Simulation summary

perovskite CaTiO3 with 3 Hf for Ti in 8 formula units, one quasi-random cell, stress-free by DFT-PBEsol (remark: not checked against measurements) => energy relative to 0.625 perovskite CaTiO3 + 0.375 perovskite CaHfO3 62.9 meV per formula unit